Calculated properties

With r2SCAN, we obtain for one Br atom captured by the N monovacancy in TiAlN2 (space group I41/amd, tetragonal) (Br next to 3 Al, 3 Ti and 10 N) a lowest of the three local vibrational mode energies of Br (host atoms fixed) of 28 meV, a Br vibrational energy ħω (middle of three modes, frozen host lattice) of 33 meV and a vibrational quantum hν of Br in a rigid host (stiffest of three modes) of 38 meV.
With RPBE ΔSCF on r²SCAN+rVV10 geometries, we obtain for a C atom (in C3H7O; bonded to H, O and 2 C) of reacted Ti(OiPr)4 (split into C9H21O3Ti (on Mo and O) and C3H7O (on Mo)) on O-covered Mo(110) (0.50 ML, threefold sites, 2×1) (surface coverage 0.55 nm⁻²) (remark: its lab check passed, but had no case like this; other products may be lower) an E_B(C 1s) (E_F = 0, calibrated to one experimental line) of 286.15 eV.
With transition-state theory on r²SCAN+rVV10, we obtain for an isolated Mg atom adsorbed at the B-type ledge of Cu(111) (triangular microfacet geometry) (remark: this method missed its lab check on barriers) a k_hop,down per path (T = 25 °C) of 71000 s⁻¹, a k_hop,down per path (T = 100 °C) of 2.3e+06 s⁻¹, a k_hop,down per path (T = 250 °C) of 1.2e+08 s⁻¹ and a k_hop,down per path (T = 400 °C) of 1.1e+09 s⁻¹.
Calculations on one S atom on free-standing graphene with a V_6 pore whose 6 edge carbons are each capped by one H with r²SCAN+rVV10 (remark: not checked against measurements) yield a further energy gain over its best ordinary site (at a site where it displaces an atom of the sheet, at coarser settings) of 0.68 eV.
With r²SCAN+rVV10, we obtain for a loss peak (mostly the O-H stretch of hydrogen-bonded OH bonded to Si; the higher in wavenumber of 2 such) in the infrared difference spectrum (after less before, reacting groups only, field normal to the surface, 20 cm-1 line width) of the step Hf-O-H* + GaMe3 → Hf-O-GaMe2* + CH4 (earlier: HfCl4 binds at O-H and loses Cl as HCl, then H2O replaces the grafted group's Cl with OH, releasing HCl (three times)) on α-cristobalite SiO2(101) slab bearing 4.9 single silanols (≡Si-OH) per square nanometer of surface (slab model with a cell area of 1.6 nm²) (remark: such values missed their lab check in r2SCAN+rVV10; the product may have lower forms) a harmonic frequency of 3359 cm⁻¹.
Calculations on the exchange reaction SnH(CH3)3(g) + SiH4(g) → SnH2(CH3)2(g) + SiH3CH3(g) with PBE0-D3(BJ)//ωB97X-D3(BJ) (remark: not checked against measurements) yield a reaction enthalpy ΔH_r (298 K) of -18.3 kJ/mol.
Calculations on the P vacancy neighboring a Mg-for-In substitution in InP (charge +1, spin 1/2, about C3v symmetry, nucleus: P with 4 In at 2.52 to 2.59 Å, 2.52 Å from the atom with the most spin, mean of 6 alike) with DD-PBE0 on HSE06 geometries (remark: this charge is never the stable one; the isotropic part lacks core polarization) yield an isotropic ³¹P hyperfine coupling constant of 10.5 MHz and an axial hyperfine parameter b of phosphorus-31 (with A∥ = a + 2b) of 5.51 MHz.
With optB88-vdW//rev-vdW-DF2, we obtain for the Cl-transfer step from adsorbed BHCl2 to the Rh(100) surface, BHCl2* → BHCl* + Cl* (remark: not checked against measurements) a reaction energy with each species adsorbed separately of -0.57 eV.